{"compound": "Nb5Se4", "space_group": "I4/m", "method": "HSE06", "average volume per atom [Å³ per atom]": 18.6}
{"compound": "Fe2In", "space_group": "P-3m1, no. 164", "system": "on the lattice of Fe2Al", "method": "r2SCAN", "mean NN distance [Å]": 2.463, "mean distance between the indium site and the 14 closest atoms [Å]": 2.674}
{"compound": "NaLiInGaS4", "space_group": "P1, no. 1", "method": "MACE-MPA-0 (machine-learned potential)", "v_t (polycrystal) [km/s]": 2.014, "Debye temperature from elastic constants [K]": 230.9}
{"compound": "PtNO2F6", "space_group": "Cmmm", "system": "at 2 GPa", "method": "rev-vdW-DF2", "589 nm reflectivity [%]": 17.20, "n(589 nm)": 2.121, "optical constant k at λ = 589 nm": 0.711, "n(193 nm)": 2.706, "optical constant k at λ = 193 nm": 1.063}
{"compound": "LaInSeTe", "space_group": "R3m", "method": "HSE06", "E_form [eV atom⁻¹]": -1.38}
{"compound": "PrRhNiPbSb", "space_group": "P4/nmm, no. 129", "method": "PET-OMat-S (machine-learned potential)", "average volume per atom [Å³ per atom]": 21.4}
{"compound": "VWSiC3", "space_group": "P3m1", "method": "mBEEF", "E_form [eV atom⁻¹]": 0.23}
{"compound": "CuZnHgBSe4", "space_group": "I-4, no. 82", "system": "-0.5% uniaxial strain along [100]", "method": "HSE06", "average volume per atom [Å³ per atom]": 21.1}
{"compound": "In5SnSb2AsTe", "space_group": "P1", "system": "+3% biaxial strain in the (001) plane", "method": "PET-OMat-S+D3(BJ) (machine-learned potential)", "average volume per atom [Å³ per atom]": 35.2}
{"compound": "Sr4PBr5", "space_group": "C2/m, no. 12", "method": "r2SCAN", "hole effective mass m_h* harmonically averaged over directions [m0]": 0.968, "G_VRH [GPa]": 11.29, "E_VRH [GPa]": 28.25, "Poisson's ratio (Voigt–Reuss–Hill average)": 0.251, "longitudinal sound velocity v_l (polycrystalline) [km/s]": 3.066}
{"compound": "Na3V2MnO6", "space_group": "P-1, no. 2", "method": "PBE+U", "maximum site-projected spin moment [μ_B]": 3.950}
{"compound": "Ce2O2S", "space_group": "P-3m1", "system": "+1% biaxial strain in the (0001) plane", "method": "PBEsol", "cell length a [Å]": 3.946, "unit-cell parameter c [Å]": 6.633, "calculated density [g/cm3]": 6.392, "mean NN distance [Å]": 2.442, "smallest first-neighbour distance of sulfur [Å]": 2.936, "maximum first-shell S–neighbour separation r_max [Å]": 2.936, "observed": "Ce2O2S (A-type rare earth oxide, P-3m1): a = 4.004, c = 6.872 Å; unstrained Ce2O2S (P-3m1): density 5990 kg/m³"}
{"compound": "SiBr3 (hexabromodisilane)", "space_group": "R-3, no. 148", "system": "on the lattice of SiI3", "method": "r2SCAN+D3(BJ)", "elastic stiffness constant C11 [GPa]": 0.25, "elastic stiffness constant C12 [GPa]": -1.16, "elastic stiffness constant C13 [GPa]": -0.37, "elastic stiffness constant C33 [GPa]": 2.28, "elastic stiffness constant C44 [GPa]": 0.69}
{"compound": "Hf2Nb7C6", "space_group": "P1", "method": "r2SCAN+SOC", "near-Fermi-level density of states (DOS, window half-width ≈ 0.4 eV) [states/eV per atom]": 0.302}
{"compound": "La2Ir3CuGa4", "space_group": "P-4m2", "system": "-2% biaxial strain in the (110) plane", "method": "PET-OMAD-S (machine-learned potential)", "average volume per atom [Å³ per atom]": 18.4}
{"compound": "Co2OS", "space_group": "Pmmn", "method": "PBEsol", "E_form [eV atom⁻¹]": -0.50}
{"compound": "VSn4Te10", "space_group": "P-3m1, no. 164", "system": "-3% uniaxial strain along [11-20]", "method": "HSE06+D3(BJ)", "calculated band-gap energy [eV]": 0.00}
{"compound": "GaBiTa2O8", "space_group": "Cm, no. 8", "method": "mBJ", "remark": "doubtful", "hole effective mass m_h* harmonically averaged over directions [m0]": 2.286}
{"compound": "MgCrIn4Se8", "space_group": "R3m, no. 160", "method": "r2SCAN", "magnetic moment [μB/atom]": 0.27}
{"compound": "La6Sn3O2", "space_group": "I4/mmm, no. 139", "system": "+2.4% biaxial strain in the (001) plane", "method": "r2SCAN", "near-Fermi-level density of states (DOS, window half-width ≈ 0.4 eV) [states/eV per atom]": 0.508, "E_strained − E_unstrained [meV per atom]": 11.81, "average of the two in-plane principal stresses (tension taken as positive) [GPa]": 2.627}
{"compound": "Nb2Pd3Ag", "space_group": "P4mm, no. 99", "system": "on the lattice of Hf2Pd3Ag", "method": "HSE06", "near-Fermi-level density of states (DOS, window half-width ≈ 0.2 eV) [states/eV per atom]": 0.371}
{"compound": "Cd2SSe", "space_group": "P3m1, no. 156", "method": "SevenNet-l3i5 (machine-learned potential)", "average volume per atom [Å³ per atom]": 28.1}
{"compound": "CsCaSbCl6", "space_group": "P312", "system": "+1% biaxial strain in the (0001) plane", "method": "revTPSS", "calculated band-gap energy [eV]": 3.69}
{"compound": "Cs4TiO4 (cesium orthotitanate)", "space_group": "C2/m, no. 12", "method": "LDA", "calculated band-gap energy [eV]": 0.61}